Computed values

| Compound | Symmetry | System | Method | Result |
|---|---|---|---|---|
| AlAs | I-4m2 | P substituting for As, under +1.5% of biaxial strain in the (001) plane, 1 in 27 | PBE | unit-cell parameter a 4.114 Å; lattice parameter c 5.641 Å; average bond length at the dopant site (4 nearest neighbors) 2.431 Å; change in cell volume per atom -0.301 % |
| CaNi4PbSi2 | P-6m2 | - | r²SCAN | average DOS within approximately ±0.4 eV of the Fermi level 0.560 states/eV per atom |
| HfZrTi₂O₈ | #6 | P atom occupying an O lattice site (P_O) (site 7 of 8), site fraction 1/16 | RPBE | theoretical largest gap near E_F 0.936 eV; theoretical energy separation between the highest filled and lowest empty states 0.936 eV |
| Ge₉Si₅ | #8 | As atom occupying a Si lattice site (As_Si) (site 2 of 5), site fraction 1/15 | PBEsol | unit-cell parameter a 6.877 Å; cell length b 3.964 Å; lattice parameter c 22.70 Å; average bond length at the dopant site (4 nearest neighbors) 2.505 Å; change in cell volume per atom 0.588 % |